As measured, TiO2 (rutile, P42/mnm) has a mean surface energy of 2.2 J/m² (surface enthalpy). Within PET-MAD-S 1.6 (machine-learned potential), the (101) surface of rutile TiO2 (P42/mnm) (10.0 Å film) is found to have a γ_surf of 1.19 J/m^2. Within r2SCAN, VWSi4(010) surface (Cmmm, #65) (film 3.9 angstroms in thickness) is found to have a γ_surf of 2.41 J/m^2. Within SevenNet-0 (machine-learned potential), ordered Mg0.25Zn0.75O(010) surface (Cm, #8) (film 4.9 angstroms in thickness) is found to have a γ_surf of 1.03 J/m^2. Within SevenNet-0 (machine-learned potential), RuCuAl4(100) surface (I422, #97) (film 12.0 angstroms in thickness) is found to have a γ_surf of 1.33 J/m^2. Ti2NbN3(001) surface (I4/mmm, #139) (film 12.8 angstroms in thickness) was studied in PBEsol, where its γ_surf equals 1.63 J/m^2. Within PBE, Ba4In2S5Te2(100) surface (P4/mbm, #127) (film 12.7 angstroms in thickness) is found to have a γ_surf of 0.37 J/m^2. TaWN2(11-20) surface (P-6m2, #187) (film 4.3 angstroms in thickness) was studied in r2SCAN, where its γ_surf equals 2.69 J/m^2. Within PBEsol, the (101) surface of PtGe4 (P4/nbm) (5.7 Å film) is found to have a γ_surf of 0.81 J/m^2. As measured, Ta (bcc, Im-3m) has a mean surface energy of 2.9 J/m² (best value, extrapolated to 0 K). Within PBEsol, body-centered cubic Ta(001) surface (film 8.2 angstroms in thickness) is found to have a γ_surf of 2.78 J/m^2. Within PET-OMat-S (machine-learned potential), the (100) surface of SnSb (I-4m2) (12.1 Å film) is found to have a γ_surf of 0.21 J/m^2. The (10-10) surface of NiAs-type MoN (P63/mmc) (5.0 Å film) was studied in PET-MAD-S 1.6 (machine-learned potential), where its γ_surf equals 0.72 J/m^2. TiMo(001) surface (P21/m, #11) (film 5.1 angstroms in thickness) was studied in PBE, where its γ_surf equals 2.30 J/m^2. Within PBEsol, the (010) surface of PdSeS (Pca21) (5.7 Å film) is found to have a γ_surf of 0.88 J/m^2. Within PET-OMat-S (machine-learned potential), K3BrI2(10-10) surface (P-3m1, #164) (film 17.2 angstroms in thickness) is found to have a γ_surf of 0.21 J/m^2. Within WC, LuGa3(111) surface (Pm-3m, #221) (film 4.8 angstroms in thickness) (remark: doubtful: it includes the strain energy of another functional's geometry) is found to have a γ_surf of 1.12 J/m^2. ordered Hf0.5Ti0.5O2(010) surface (P21212, #18) (film 7.6 angstroms in thickness) was studied in PBE+U (remark: doubtful: it includes the strain energy of another functional's geometry), where its γ_surf equals 1.40 J/m^2.